Simulation summary

- rutile SnO2 (space group P42/mnm), Ta on Sn's site next to Zn on Sn's site, charge 0, spin 1/2, about Cs symmetry, nucleus: Sn with 6 O at 2.01 to 2.14 Å, 2.14 Å from the atom with the most spin: HSE06 hybrid DFT (remark: the isotropic part lacks core polarization) smallest-magnitude ¹¹⁹Sn A-tensor principal component 134 MHz, principal ¹¹⁹Sn hyperfine coupling constant of intermediate magnitude 137 MHz, largest-magnitude principal value of the ¹¹⁹Sn hyperfine tensor 152 MHz